First-principles data

We ran PET-MAD-S 1.6 (machine-learned potential) on CaH₂F₄ in #70 and found that its mean atomic volume is 10.5 Å^3/atom.